{"formula": "MnRhAs₂", "sg": "Pmc2₁", "xc": "r²SCAN", "average Bader volume of Mn [Å^3]": 11.0, "average Bader volume of Rh [Å^3]": 15.8, "average Bader volume of As [Å^3]": 18.4}
{"formula": "Sr₂FePaO₆", "sg": "Fm3̄m", "xc": "r2SCAN+U", "density-of-states mass of conduction electrons [mₑ]": 11, "effective density of states in the conduction band at 300 K [cm⁻³]": 9.8e+20, "separation between the lowest conduction band and the next one of the same spin [eV]": 0.00, "hole mass [mₑ]": 2.0, "density of states effective mass of holes [mₑ]": 7.2, "effective density of states in the valence band at 300 K [cm⁻³]": 4.9e+20}